Computed values

Calculations on a 2D form of indium gallium sulfide In2GaS3 with PBE0@PBE (remark: doubtful) yield an ionization potential (IP) of 7.1 eV.
Calculations on the (100) face of lithium beryllium lead germanide LiBe2PbGe (P4/nmm, no. 129) (3.9 Å film) with PBE yield a surface energy γ of 0.5 J/m².
Calculations on the (110) face of orthorhombic tridymite (SiO2) (C2221, no. 20) (4.4 Å film) with HSE06@PBE yield an ionization potential (IP) of 9.7 eV. In experiments on SiO2 (amorphous), the ionisation energy is 9.4 eV.
With PBEsol, we obtain for Ni2YB2C (I4/mmm, no. 139) a ΔE_f of -0.6 eV atom⁻¹.
Calculations on V_N^0 (site 5 of 6) in indium gallium aluminum nitride InGa3Al2N6 (Cm, no. 8) (36-atom cell) with LDA (remark: doubtful) yield a total spin moment per cell of 0.459 Bohr magnetons and a largest atomic spin magnetic moment of 0.052 Bohr magnetons.
With optB88-vdW, we obtain for the (010) face of Ti-W compound TiW (Cmmm, no. 65) (13.7 Å film) a work function φ of 4.8 eV.
Calculations on the (010) face of V-Co-Cu compound VCoCu (Imm2, no. 44) (14.0 Å film) with r2SCAN+rVV10 yield a surface energy γ of 3.4 J/m².
With r2SCAN, we obtain for MgIr2Si (Fm-3m) a DOS within ~0.4 eV of E_F of 0.384 states/eV per atom.
Calculations on the (001) face of rock-salt BaSe (16.4 Å film) with PBEsol yield a surface energy γ of 0.3 J/m².
With PBEsol, we obtain for the (110) surface of Heusler Co2MnSi (Fm-3m) (7.9 Å film) a magnetization M of 1.1 μB per atom.
Calculations on V_O^0 in zinc-blende CdO (32-atom cell) with PBE yield a mean outward displacement of first-shell atoms from the defect site of -0.203 Å and a largest host-atom relaxation distance of 0.203 Å.
Calculations on Al6AsPN4 (Cm) with MACE-MPA-0 (machine-learned potential) yield a transverse acoustic velocity v_T in polycrystalline form of 4.226 km/s and a Debye temperature derived from elastic moduli of 590.8 K.